Computed values

[r2SCAN meta-GGA] hexagonal scandium niobium oxide (ScNb3O6) in P-62m, no. 189: E_form = -2.9 eV atom⁻¹